First-principles data

formula; symmetry; system; method; remark; net spin moment of the cell [μB]; largest spin moment on one atom [μB]
B2S2Te; I41md; antimony at the sulfur position, 1 in 12; DFT (LDA); doubtful; 0.138; 0.035